According to DFT (r2SCAN), trigonal AlZnON (P3m1) has a bulk modulus of 181 GPa.
At the G0W0@r2SCAN (with r2SCAN's spin-orbit coupling added) level, rhombohedral CdHgSeS (R3m) shows a calculated minimum direct band gap (G0W0+SOC) of 0.49 eV and a calculated E_g,dir − E_g (G0W0+SOC) of 0.00 eV.
At the DFT (r2SCAN) level, orthorhombic Y₂Ba₂O₅ (Pbam) shows a shear modulus G of 37 GPa and an E-modulus of 97 GPa.
At the DFT (r2SCAN) level, the (101) surface of orthorhombic Ni₂SrP₄ (Fddd) (no spin) shows an E_surf of 0.82 J m⁻².
According to DFT (r2SCAN), hexagonal TaGeH (P6̄m2) has a shear modulus G of 114 GPa and an E-modulus of 282 GPa.
According to DFT (r2SCAN), hexagonal Ni₃Mn₂La (P6/mmm) has a calculated electronic band gap of 0.00 eV.
At the DFT (r2SCAN) level, monoclinic TiSc₅N₆ (C2/m) shows a density of 4.50 g/cc, an energy relative to competing phases of -3 meV per atom, a crystal binding energy relative to isolated atoms of 6.61 eV atom⁻¹ and a DOS at E_F of 0.14 per eV per atom.
At the DFT-PBEsol level, orthorhombic AlTa₃C (Cmcm) shows a bulk modulus of 217 GPa.
According to HSE06, with r2SCAN's spin-orbit correction, spinel CdIn2O4 (Fd-3m) has a calculated band gap energy E_g of the photodiode material of 2.52 eV.
At the DFT (r2SCAN) level, η2-CuAl (C2/m) shows a net spin moment of 0.00 μ_B/atom.
At the r2SCANh level, rhombohedral CuLuO₂ (R3̄m) shows an average volume per atom of 14.4 Å³/atom.
According to r2SCAN+rVV10, the (101̄1) surface of hexagonal rubidium disulfide (Rb₂S₂) (P6̄2m) has an E_surf of 0.32 J m⁻².